Simulation summary

| Crystal | Symmetry | Theory | Result |
|---|---|---|---|
| ZnInGaTe₂S₂ | P1 | r2SCAN+rVV10 | theoretical minimum direct energy gap 1.71 eV; theoretical E_gap with SO coupling 1.62 eV |
| Rb₂SnO₂ | P1̄ | r²SCAN | theoretical minimum direct energy gap 1.78 eV; theoretical E_gap with SO coupling 1.78 eV |
| Na(O₂)F₂ | P1̄ | r2SCAN+rVV10 | theoretical minimum direct energy gap 1.33 eV |
| LiCe₂CuO₂Te₂ | P4̄m2 | HSE | theoretical minimum direct energy gap 2.62 eV |
| CaPbIn₂O₆ | R3 | HSE | theoretical minimum direct energy gap 2.49 eV; theoretical E_gap with SO coupling 2.41 eV; theoretical E_g^dir (with SOC) 2.50 eV |
| TlCrSnBr₆ | P312 | HSE | theoretical minimum direct energy gap 1.92 eV; theoretical E_gap with SO coupling 1.83 eV |
| CsVF₄ | P2/c | HSE | theoretical minimum direct energy gap 3.63 eV |
| LiSr₂CuAs₂ | P6̄m2 | HSE | theoretical minimum direct energy gap 1.22 eV; theoretical E_gap with SO coupling 1.18 eV |
| C₄H₄O₄ | P2₁/c | r2SCAN+rVV10 | theoretical minimum direct energy gap 3.39 eV |
| Sr₂AgF₆ | P1̄ | HSE | theoretical minimum direct energy gap 3.25 eV |
| β-PtI₂ | - | HSE | theoretical minimum direct energy gap 2.01 eV; theoretical E_gap with SO coupling 1.88 eV; theoretical E_g^dir (with SOC) 1.91 eV |
| Fe₄O₃F₅ | Imm2 | HSE | theoretical minimum direct energy gap 1.56 eV |